optB88-vdW//rev-vdW-DF2 gives the reaction Ni(CH2CHCH2)Cp(g) + 4 SiH3Cl(g) → NiSi2(s) + CpH(g) + CH3CHCH2(g) + 2 SiCl2(g) + 5 H2(g) (remark: this method missed its lab check, putting depositions too far uphill) an electronic reaction energy of 0.50 eV, a reaction free energy with each gas at 1 bar (200 °C) of -1.98 eV, a reaction free energy with each gas at 1 bar (300 °C) of -2.47 eV and a reaction free energy with each gas at 1 bar (400 °C) of -2.96 eV.
r2SCAN on HSE06 geometries gives O on N's site next to interstitial H in wurtzite AlN (P63mc) (charge +1, spin 1/2, about Cs symmetry, nucleus: Al with 3 N at 1.87 to 1.89 Å, 1 H at 1.96 Å and 1 O at 1.98 Å, 1.96 Å from the atom with the most spin, mean of 2 alike) (remark: this charge is never the stable one) a quadrupole coupling eQVzz/h of ²⁷Al of 13.1 MHz and a net spin on the atom (in its Voronoi cell) of 0.004 electrons.
rev-vdW-DF2 predicts that adsorbed CH3C(CH2)OH on Ni(111) has a zero-point energy change on adsorption of -0.04 eV, a net Bader charge on the adsorbate of -0.13 e, a work function change on adsorption (one adsorbate per 0.85 nm²) of -0.70 eV and a highest harmonic wavenumber of the adsorbate of 3353 cm-1.
r2SCAN on r2SCAN+rVV10 geometries gives a C atom (in C2H5; bonded to 2 H and C, and to Ga of the surface) of reacted AlEt3 (split into C4H10Al (on O) and C2H5 (on Ga)) on InGaZnO4 (amorphous, 6.9 surface OH per nm²) (surface coverage 0.86 nm⁻²) (remark: one small patch, and a learned potential made the glass; the surface is metastable, as it has a lower form; other products may be lower) a Bader charge of C (ground state) of -0.35 e, a Bader charge of C (with the core hole, counting its charge) of -1.17 e and an adsorbate's gain of Bader electrons with the core hole (which overstates the charge transfer) of 0.38.
PBE0-D3(BJ) on r2SCAN+rVV10 geometries predicts that one HF molecule in a-SiOC (9 at.% C, H-free, Si42C10O64 supercell) (lowest-energy site in one cell, centered 2.61 Å from the nearest atom of the pristine glass, shortest contact H–O 1.69 Å) (remark: not checked against measurements; the glass is a bond-switching model; for the intact gas, which may also react with the glass) has a solution energy (from the free gas, negative if bound) of -0.43 eV.
HSE06 hybrid DFT predicts that F occupying the oxygen site in amorphous 4:1:1 In-Ga-Zn oxide (In–O bond distances of 2.07, 2.10 and 2.23 Å at this oxygen site before the defect is introduced) (remark: a learned potential made the glass; not checked against measurements; one site in one model) has a reaction energy of filling the O vacancy (negative if favourable) (from ½F2, charge 0 when empty and +1 when filled, Fermi level at the conduction band minimum) of -4.76 eV and a reaction energy of filling the O vacancy (negative if favourable) (from ½F2, charge +2 when empty and +1 when filled, Fermi level at the conduction band minimum) of -4.23 eV.
r2SCAN-D4/SMD//B3LYP-D4 predicts that the aqueous reaction HF + SiHF2(GeH3) → SiF3(GeH3) + H2 (undissociated molecules at 1 mol/L in pure water, no explicit solvent) (remark: checked against only a few measurements; the continuum hydrates HF too weakly) has a Gibbs energy of reaction at 25 °C of -128.9 kJ/mol.
rev-vdW-DF2//r2SCAN+rVV10 predicts that the ligand transfer F* + Hacac → acac* + HF, which hands acac to a top Al atom (originally bonded to 4 F and 2 O) on AlOF in amorphous form (1.39 nm² supercell) (remark: not checked against measurements; one site of one small amorphous model; other bonds change too; the product has a lower form; the starting site has a lower form) has a reaction energy (from the separated reactants to the separated products) of 0.43 eV.
transition-state theory on RPBE//r2SCAN+rVV10 gives the reaction PH3(g) → PH2* + H* (dissociative adsorption) at the two atoms of one dimer (bare Si and bare Si) on clean, fully strained Si0.5Ge0.5(001)-2×1, lattice-matched in plane to Si (strain −2.0%) (2.36 nm² supercell) (remark: r2SCAN+rVV10 missed its lab check on barriers; one random arrangement of the alloy) a log10 of the rate constant of crossing the barrier in s⁻¹ (from the adsorbed state, 800 °C) of 9.0 and a log10 of the rate constant of crossing the barrier in s⁻¹ (from the adsorbed state, 1000 °C) of 9.5.
DD-RSH-CAM gives a N substitutional on Se in cristobalite-like GeSe2 (I-42d) a distance from the N atom to its nearest neighbour, Ge (charge -1) of 1.76 Å and a displacement of the N atom from the lattice site (charge -1) of 0.50 Å.
r2SCAN meta-GGA predicts that F at a vacancy trap on the Zr sublattice of cubic ZrN (Fm-3m) (3 Zr and 4 N around the fluorine atom) has a Bader charge of F of -0.76 e and a Bader volume of F of 9.6 Å³.
r2SCAN+rVV10 gives trimethyl(pyrrolidino)silane adsorbed on bare monoclinic WO3(001) (coverage 0.92 per nm², intact) (remark: the gap nearly closes, so it's sensitive to the cell and method; at best metastable, as a reacted form is lower in r2SCAN+rVV10) a shortest nonbonded distance from adsorbate H to surface W of 2.75 Å, a largest change in Si-N bond length on adsorption of 0.036 Å and a largest change in C-N bond length on adsorption of -0.013 Å.
r2SCAN+rVV10 gives Pd_6 cluster on hydroxylated α-Al2O3(0001) with 15.3 bridging OH groups per nm² (most stable flat-lying geometry) (remark: may include a change of the surface itself; the flat form may be barely stable, or a saddle; the flat form isn't level) a shortest Pd-Pd distance within the cluster of 2.51 Å, a shortest distance to a surface H atom of 2.15 Å, a net Bader charge on the cluster of -0.04 e, a net Hirshfeld spin moment on the cluster of 3.9 μB and an adhesion energy against the free cluster frozen in this shape (positive if bound) of 2.74 eV.
rev-vdW-DF2 gives the reaction CO2* → CO* + O* on Ir(111) precovered with 3.9 C per nm² (1.03 nm² cell) (remark: not checked against measurements; the search may have missed a lower arrangement of the layer) a reaction energy (each species adsorbed separately) of -0.18 eV.
rev-vdW-DF2 predicts that Cp adsorbed on Al/Ni-terminated NiAl(110) precovered with 2.4 Ni(Cp) per nm² (supercell area of 1.64 nm²) (remark: this method missed its lab check on clean surfaces) has a formation energy (against CH4(g) and H2(g)) of 5.89 eV.
r2SCAN meta-GGA gives F occupying the oxygen site in amorphous 10:1:1 In-Ga-Zn oxide (EF at the CBM, chemical potentials referenced to ½F2 and ½O2) (remark: a learned potential made the glass; not checked against measurements; some sites trap no further electrons) a standard deviation over sites of the formation energy (charge +1) of 0.25 eV.
PW6B95-D3(BJ)//ωB97X-D3(BJ) gives the reactant complex of the gas-phase abstraction Al(CH3CH(CH3)O)(CH3)2 + OH → Al(CH3C(CH3)O)(CH3)2 + H2O (total electron spin 1/2) (remark: not checked against measurements) an enthalpy at 298 K relative to the separated reactants of -217.3 kJ/mol.
r2SCAN+rVV10//rev-vdW-DF2 gives W(OH)* dissociation to W* + OH* over the Si-terminated tetragonal WSi2(112) slab (remark: the same calculation in rev-vdW-DF2 missed its lab check) an activation barrier from the adsorbed reactant of 2.01 eV.
CCSD(T)//ωB97X-D3(BJ) predicts that the gas-phase dissociative electron attachment e⁻ + GeMe3(vinyl) → GeMe2(vinyl)⁻ + CH3 (remark: not checked against measurements) has a thermochemical threshold energy at 0 K of 2.04 eV.
r2SCAN meta-GGA gives an extra Na atom in amorphous Ta36Si14N50 (relaxed from the largest voids, mean over sites) (remark: this method missed its lab check; a learned potential made the glass; the glass settled further at some sites; other atoms move most in some hops; single hops understate the barrier to diffusion) a barrier of the easiest single hop of 2.40 eV and a solution energy at the easiest hop's saddle (against bulk Na) of 2.21 eV.
HSE06 on r2SCAN geometries predicts that an O atom (bonded to 3 Ga; 2.63 Å from the defect) at an O vacancy holding one H (charge -1; as H on metal; the missing O was bonded to 3 Ga; nearest metals Ga at 1.6 Å, In at 1.8 Å, Ga at 2.1 Å, Ga at 3.1 Å and Ga at 3.4 Å) in a-In-Ga-O (cation ratio In:Ga = 1:5) (remark: such values missed their lab check; a learned potential made the glass; metals trap two of the electrons, and in HSE06 such forms are almost never as stable as charge +1) has a quadrupole coupling C_Q of ¹⁷O of 6.04 MHz.
LDA on r2SCAN+rVV10 geometries predicts that a freestanding (001)-oriented HfO2 thin film 6 cation layers thick, cut from the ferroelectric orthorhombic Pca2_1 phase (polar c axis, 2 H2O adsorbed on each surface per 26 Å² cell, surfaces labeled by the as-cut polarization) (remark: not checked against measurements) has an energy of the crystal that it was cut from relative to the bulk monoclinic (P21/c) phase of 48.6 meV per cation.
r2SCAN meta-GGA gives Cl substituting for Cu at the metastable form of the coincidence interface of Al-terminated θ-CuAl2(001) with N-terminated WC-type TaN(0001) (most stable site, solute coverage 1 atom per 1.08 nm², 3:15 coincidence cell, 15° rotation, TaN strained 0.1% and -3.7%) (remark: an idealized interface, with no sites tried inside the TaN; the clean interface may be only metastable; a lower structure may exist) a shortest Cl-Al distance from the solute of 2.37 Å, a shortest Cl-Cu distance from the solute of 2.46 Å, a shortest Cl-N distance from the solute of 3.10 Å, a Bader charge of the Cl solute of -0.83 e and a Voronoi volume of the Cl solute of 19.2 Å³.
r2SCAN ΔSCF on r2SCAN+rVV10 geometries gives a C atom (bonded to H and 2 C, and to Ni of the surface; one of 2 alike) of intact adsorbed CoCp(CO)2 on bare Pnma-NiSi(010) (shortest cell edge along b) (surface coverage 0.89 nm⁻²) (remark: its lab check passed, but had no case like this; the thin slab distorts; the surface is metastable, as it has a lower form; partly dissociated, with a bond stretched by over 18%; a bond of the surface opens) a core-level C 1s binding energy (from the Fermi level, calibrated to one measured line) of 283.97 eV.